Simulation summary

FeNiAl2(110) surface (P4/mmm, No. 123), 2 Al termination above FeNi by DFT (r2SCAN) -> work function φ 3.49 eV
Sr5Pd2In(101) surface (I4/mcm, No. 140), half a plane of Sr termination above Sr and Pd by DFT (r2SCAN) -> work function φ 2.42 eV
Cs3BiO3 (P213), (100) surface, ending in O over Cs, BiO and Cs2O by r²SCAN+rVV10 -> occupied surface-state energy relative to the VBM 0.56 eV, depth of empty surface states below the conduction band minimum 0.54 eV, half the trace of the surface stress tensor (tensile positive) 0.2 N/m
Na3NdSc2Te6 (C2/m), Te vacancy, site 8j at 0.25 0.18 0.27 by DD-RSH-CAM (remark: further charges may be stable; 4f levels left out) -> (2+/+) double donor level above the valence band 1.70 eV, (2+/+) double donor level below the conduction band 0.12 eV, (+/0) donor level above the valence band 1.79 eV, (+/0) donor level below the conduction band 0.03 eV
Si2Se (Cmcm, No. 63), Si-site vacancy (V_Si), site 4c at 0 0.6 0.25, in the growth that favours it most by r²SCAN+rVV10 with HSE06 band edges -> formation energy for E_F in the middle of the band gap 2.32 eV
CuMg2GaSe4 (I-42m, No. 121), Mg-site vacancy (V_Mg) by r²SCAN with HSE06 band edges (remark: further charges may be stable) -> number of singly occupied orbitals in the 0 charge state 2, number of singly occupied orbitals in the -1 charge state 1, number of singly occupied orbitals in the -2 charge state 0.00
brownmillerite Sr2In2O5, In_Sr–Sr_In double antisite, charge: 0 by DFT (r2SCAN) -> formation energy of a pair of neighbouring anti-site defects 1.72 eV
Ta1.75V0.25O5 (C2/c, No. 15), random solid solution by DFT (r2SCAN) -> cell volume per atom 11.8 A^3/atom
niobium triselenide(001) surface (P21/m, No. 11), Se termination above Nb, half a plane of Se and Se and, on the other side, half a plane of Se termination above Nb, Se, Se, Se, 2 Se, Nb, Nb, 2 Se, Se, Se, Se, Se, Nb, Nb, 2 Se and Se by r²SCAN+rVV10 -> γ_avg 0.46 J/m^2, mean tensile surface stress τ (in-plane average) 0.1 N/m
AuZrF6 (P-1, No. 2) by r²SCAN+rVV10 -> distance to the convex hull 143 meV atom⁻¹, E_coh 4.69 eV atom⁻¹, ρ 5.64 g/cm³, SOC-corrected formation energy -2.803 eV atom⁻¹
sulvanite-type copper tantalum sulfide, F-on-S substitution (F_S) by r²SCAN with HSE06 band edges -> number of singly occupied orbitals in the +1 charge state 0.00, number of singly occupied orbitals in the 0 charge state 1, number of singly occupied orbitals in the -1 charge state 0.00
double perovskite yttrium nickel manganite(111) surface, 3 O termination above O by r²SCAN+U -> magnetization integrated within the sphere around each topmost Mn atom 2.56 Bohr magnetons, magnetization integrated within the sphere around each topmost Ni atom 1.61 Bohr magnetons